- Sr2MnTiO6 (Pm-3m): r2SCAN+U conduction-band density-of-states effective mass 1.6 m_0, conduction band effective density of states N_c at 300 K 5.1e+19 cm⁻³, spacing of the two lowest conduction bands in the spin channel of the CBM 0.00 eV, energy separation to the opposite-spin conduction band minimum 0.02 eV, effective mass (holes) 1.9 m_0, hole DOS mass m_dh 3.6 m_0
- NaFeAlH6 (P312): r2SCAN shifted to the HSE06 gap direct optical absorption onset E_onset at 1 μm⁻¹ 3.72 eV, theoretical onset energy in excess of the band gap E_g 0.21 eV, direct optical absorption onset E_onset at 10 μm⁻¹ 4.33 eV, optical absorption coefficient for vertical transitions at a wavelength of 589 nm 0.00 per μm, theoretical maximum power conversion efficiency of a 0.5 μm thick solar cell from direct absorption 0.7 %